Task: estimate the r²SCAN result for orthorhombic SrN6 [Fddd, No. 70].
Answer: lowest zone-centre optic mode frequency (negative when imaginary) 56.98 1/cm, average high-frequency dielectric constant 2.839 and static refractive index n(0) averaged over directions 1.685